First-principles data

Crystal & System & Method & Remark & Result \\
\hline
(0001) surface of β-Si$_{3}$N$_{4}$ with 6.0 F/nm² and 6.0 NH/nm² & C atom (in C4H10Al; bonded to 3 H and C; one of 2 alike) of reacted AlEt3 (split into C4H10AlF (with F from the slab, on F) and C2H5 (on Si)), surface coverage 0.67 nm⁻² & PBEsol ΔSCF on r²SCAN+rVV10 geometries & its lab check passed, but had no case like this; other products may be lower & core-level C 1s binding energy (from the vacuum level of the adsorbate-free surface, calibrated to one measured line) 289.84 eV \\
bare AlN(10-10) & C atom (bonded to O and W; C-O 1.21 Å, C-W 1.95 Å; one of 2 alike) of intact adsorbed W(CO)6, coverage 1.08 per nm² & HSE06 ΔSCF on r²SCAN+rVV10 geometries & its lab check passed, but had no case like this; at best metastable, as a reacted form is lower; a bond of the surface opens; less sure, as electrons probably drifted into a level that the hole pulls down & core-level C 1s binding energy (from the vacuum level of the adsorbate-free surface, calibrated to one measured line) 290.97 eV \\
hydroxylated monoclinic HfO$_{2}$($\bar{1}$11) surface (2.3 terminal OH/nm², 2.3 bridging OH/nm²) & C atom (in C4H10Ga; bonded to 3 H and C; 1.4 Å above the adsorbate-free surface's top heavy atom) of the adsorbed product of the step O-H* + GaEt3 → O-GaEt2* + C2H6, surface coverage 0.76 nm⁻² & r²SCAN ΔSCF on r²SCAN+rVV10 geometries & its lab check passed, but had no case like this; the product may have lower forms & core-level C 1s binding energy (from the vacuum level of the adsorbate-free surface, calibrated to one measured line) 289.77 eV \\
hydroxylated α-Al$_{2}$O$_{3}$ (0001) facet with bridge-bonded OH at a surface concentration of 15.3/nm² & C atom (in a molecule with no bond to the surface; bonded to H and 2 C; one of 5 alike) of intact adsorbed PhSH, surface coverage 0.73 nm⁻² & HSE06 ΔSCF on r²SCAN+rVV10 geometries & its lab check passed, but had no case like this & core-level C 1s binding energy (from the vacuum level of the adsorbate-free surface, calibrated to one measured line) 289.45 eV \\
(0001) surface of ruthenium with every fcc hollow occupied by one hydrogen atom & C atom (in C8H22N2Si; bonded to 3 H and C; C-C 1.53 Å) of reacted SiH2(NHtBu)2 (turned into C8H23N2Si (with H from the slab, on Ru)), surface coverage 0.63 nm⁻² & RPBE ΔSCF on r²SCAN+rVV10 geometries & its lab check passed, but had no case like this; other products may be lower; the hole is probably overscreened in this small cell & core-level C 1s binding energy (from the Fermi level, calibrated to one measured line) 284.75 eV \\
α-cristobalite SiO$_{2}$(101) surface with 4.9 single silanol groups per nm² & C atom (in a molecule with no bond to the surface; bonded to 3 H and C) of intact adsorbed HNEtMe, surface coverage 0.61 nm⁻² & PBEsol ΔSCF on r²SCAN+rVV10 geometries & its lab check passed, but had no case like this; at best metastable, as a reacted form is lower & core-level C 1s binding energy (from the vacuum level of the adsorbate-free surface, calibrated to one measured line) 290.32 eV \\
F/Si(100)-(2×1) (1 ML, one F per dimer atom) & C atom (bonded to 3 H and Al; C-Al 1.95 Å) of intact adsorbed AlMe3, surface coverage 0.85 nm⁻² & HSE06 ΔSCF on r²SCAN+rVV10 geometries & its lab check passed, but had no case like this; at best metastable, as a reacted form is lower & core-level C 1s binding energy (from the vacuum level of the adsorbate-free surface, calibrated to one measured line) 288.46 eV \\